First-principles data

Sc5Co (C2/m)
functional: PET-OMat-S (machine-learned potential)
K0: 57 GPa

Mn5Ni (P-62m)
functional: PBEsol
K0: 303 GPa

LiGaSe2 (I-42d)
functional: PBEsol
K0: 39 GPa

PdRh2PtAg2 (C2/m)
functional: PBEsol
K0: 203 GPa

Ca4Au5In (P4/mmm)
functional: PET-MAD-S 1.6 (machine-learned potential)
K0: 55 GPa

Al2Si2TeSe (P2/m)
functional: r²SCAN+rVV10
K0: 35 GPa

K2HgSeTe (P21/m)
functional: PBEsol
K0: 15 GPa

Sc2Co3Al (P6_3/mmc)
functional: PBEsol
K0: 150 GPa

Ta4CoAl (P4/mcc)
functional: MACE-MPA-0 (machine-learned potential)
K0: 218 GPa

HfZrIr2Sb2 (P-42m)
functional: PBEsol
K0: 153 GPa

HgGeSe (Pmn21)
functional: r2SCAN
remark: doubtful: it relaxed to a cell whose proportions differ from the given one's by over 8%
K0: 18 GPa

Ga5AlAs2Sb4 (Pm)
functional: PBEsol
K0: 56 GPa

TiAg3Zn12 (P4/mmm)
functional: PET-OMAD-S (machine-learned potential)
K0: 100 GPa

Br2ICl (C2/m)
functional: rev-vdW-DF2
K0: 12 GPa

Cu12Al3Ge (Im-3m)
functional: PET-OMAD-S (machine-learned potential)
K0: 131 GPa

Ba4PtAg2 (C2/m)
functional: MACE-MPA-0 (machine-learned potential)
K0: 18 GPa